PBEsol on HSE06 geometries gives Pt on Al's site in wurtzite AlN (P63mc) (charge +1, spin 1, about C3v symmetry, nucleus: Al with 4 N at 1.88 to 1.94 Å, 3.22 Å from the atom with the most spin, mean of 3 alike) (remark: the isotropic part lacks core polarization) an isotropic ²⁷Al hyperfine coupling a of 4.75 MHz and an axial ²⁷Al hyperfine coupling b (A∥ = a + 2b) of 0.63 MHz.